DFT results

With PBE0-D3(BJ) on r2SCAN+rVV10 geometries, we obtain for the reaction Si-O + NH3 → Si-NH2 + H-O of one molecule with one Si-O bond in amorphous Si4O5N2 (at one 1.67 Å bond picked for a low transition state and for a low product, with the attacked Si bonded to 3 O and 1 N, and the leaving O to 2 Si at an angle of 91° to the bond) (remark: a learned potential made the glass) a theoretical Eg(Γ) before the molecule arrives of 6.07 eV and a theoretical Γ–Γ gap of the periodic cell in the product configuration of 6.08 eV.
Calculations on the reaction C2H5* → CH3CH* + H* on Mo(110) with RPBE//rev-vdW-DF2 yield an energy barrier for the surface reaction from the adsorbed initial state of 0.63 eV.
With hybrid DFT (HSE06), we obtain for P(Si)–V(C) in zinc-blende SiC (lowest-energy structure taken separately for each charge) (remark: not checked against measurements) a transition level ε(0/1+) measured from the VBM of 2.11 eV, a dε(+1/0)/dP, referenced to the VBM of 1 meV/GPa and a pressure coefficient of EC − ε(+1/0) of -3 meV/GPa.
Calculations on a surface Ni atom (bonded to 12 Ni; 1.7 Å below the surface's top heavy atom; one of 16 alike) of adsorbate-free Ni (100) facet with r2SCAN ΔSCF on r2SCAN+rVV10 geometries (remark: its calibration, in a metal, may not carry over; about the mean of a spin-split line) yield a Ni 2p3/2 core-level binding energy (CLBE, Fermi-level reference, aligned to one measured peak) of 852.12 eV.